Relaxed structures from a DFT study of the recoil ejection of Mg from the surface of initially bare MgO(100), then modified (O replaced by 2 F: 11.4 per nm²)

They can include metastable forms, forms that only their symmetry keeps from distorting, and reference structures, such as a clean host or a free molecule. Many lattices were held, and may come from another functional. Learned potentials proposed many of the starting structures, and made any amorphous part.

A slab (32 F, 48 Mg and 32 O atoms), relaxed in r2SCAN with the first 32 atoms held:
112
Lattice="11.8655 0 0 0 11.8655 0 0 0 20.5" pbc="T T F"
O 1.464 1.476 2
O 4.431 1.476 2
O 7.397 1.476 2
O 10.364 1.476 2
Mg 2.948 2.96 2.04
Mg 5.915 2.96 2.04
Mg 8.881 2.96 2.04
Mg 11.847 2.96 2.04
O 1.464 4.442 2
O 4.431 4.442 2
O 7.397 4.442 2
O 10.364 4.442 2
Mg 2.948 5.926 2.04
Mg 5.915 5.926 2.04
Mg 8.881 5.926 2.04
Mg 11.847 5.926 2.04
O 1.464 7.408 2
O 4.431 7.408 2
O 7.397 7.408 2
O 10.364 7.408 2
Mg 2.948 8.892 2.04
Mg 5.915 8.892 2.04
Mg 8.881 8.892 2.04
Mg 11.847 8.892 2.04
O 1.464 10.375 2
O 4.431 10.375 2
O 7.397 10.375 2
O 10.364 10.375 2
Mg 2.948 11.859 2.04
Mg 5.915 11.859 2.04
Mg 8.881 11.859 2.04
Mg 11.847 11.859 2.04
O 5.925 0.002 4.063
O 11.858 0.002 4.063
Mg 4.471 1.39 4.113
Mg 10.404 1.39 4.113
F 2.954 2.937 4.055
F 8.886 2.937 4.055
Mg 1.415 4.53 4.121
Mg 7.348 4.53 4.121
O 2.941 5.924 4.069
O 5.925 5.935 4.063
O 8.873 5.924 4.069
O 11.858 5.935 4.063
Mg 4.471 7.323 4.114
Mg 10.404 7.323 4.114
F 2.954 8.87 4.055
F 8.886 8.87 4.055
Mg 1.415 10.463 4.121
Mg 7.348 10.463 4.121
O 2.941 11.856 4.069
O 8.874 11.856 4.069
Mg 1.432 1.381 4.176
Mg 7.365 1.381 4.176
O 5.909 2.961 4.185
O 11.841 2.961 4.184
Mg 1.432 7.314 4.176
Mg 7.365 7.314 4.175
O 5.909 8.894 4.184
O 11.842 8.894 4.185
Mg 4.471 4.576 4.343
Mg 10.403 4.576 4.342
Mg 4.471 10.508 4.342
Mg 10.403 10.508 4.342
F 1.454 1.511 6.143
F 4.525 1.546 6.064
F 7.388 1.509 6.143
F 10.458 1.546 6.065
F 1.534 4.135 6.056
F 7.467 4.134 6.055
F 1.454 7.442 6.143
F 7.388 7.446 6.142
F 4.525 7.479 6.065
F 10.458 7.479 6.065
F 1.535 10.066 6.056
F 7.467 10.069 6.055
Mg 5.831 3.011 6.321
Mg 11.764 3.01 6.32
Mg 5.831 8.943 6.32
Mg 11.764 8.943 6.321
O 4.57 4.502 6.4
O 10.503 4.501 6.399
O 4.57 10.433 6.399
O 10.503 10.434 6.4
Mg 5.268 0.2 7.26
Mg 11.201 0.201 7.261
Mg 5.268 6.134 7.262
Mg 11.202 6.133 7.26
Mg 2.864 4.525 7.373
Mg 8.797 4.525 7.372
Mg 2.865 10.457 7.373
Mg 8.797 10.458 7.372
Mg 1.936 1.399 8.038
Mg 7.868 1.399 8.039
Mg 1.936 7.332 8.039
Mg 7.869 7.332 8.037
F 0.06 2.004 8.084
F 5.992 2.005 8.083
F 1.064 5.582 8.085
F 6.998 5.582 8.082
F 0.06 7.937 8.084
F 5.993 7.936 8.084
F 1.064 11.515 8.085
F 6.996 11.515 8.086
F 3.521 0.257 8.23
F 9.453 0.258 8.231
F 3.521 6.191 8.232
F 9.454 6.19 8.231
F 2.694 3.033 8.485
F 8.626 3.033 8.486
F 2.694 8.965 8.486
F 8.626 8.966 8.485
